Computed values

Q: What does r2SCAN+rVV10 give for tetragonal AlSi₂Se₆ [I4̄2d, No. 122] (wavelength: 555, thickness: 200)?
A: The yellowness b* is -6, the chroma C* is 6, the share of sunlight that a flat surface absorbs is 80 %, the transmittance of daylight through a film 200 nm thick is 36 %, the width of the hyperbolic range of photon energy is 0.00 eV and the contrast of the reflectance between polarisations at 555 nm is 1 points.

Task: estimate the BSE on r2SCAN result for rhombohedral (SF₃)(BF₄) [R3, No. 146].
Answer: linear dichroism of the S K edge 2.16 Mb and depth of the S K edge's first peak under the conduction band by the Bethe-Salpeter equation 7.9 eV

Q: What does DFT-r2SCAN give for trigonal Y₇Cu₂P₃S₅ [P3m1, No. 156]?
A: The mean ε2 of the transitions between bands from 800 to 2500 nm is 19.1, the mean absorption of a small sphere in water from 700 to 1350 nm is 16.2 μm² per μm³ and the mean absorption of a small sphere in water from 400 to 700 nm is 22.2 μm² per μm³.

Task: estimate the DFT-r2SCAN result for trigonal La₃Al₂I₄ [P3̄m1, No. 164].
Answer: ratio of the second-greatest to the greatest of the three principal plasma energies 1, share of sunlight that a flat surface absorbs 70 %, transmittance of daylight through a film 200 nm thick 1 %, plasmonic quality −ε1/ε2 at 555 nm 0.00, reflectance at 555 nm 22 % and contrast of the reflectance between polarisations at 555 nm 2 points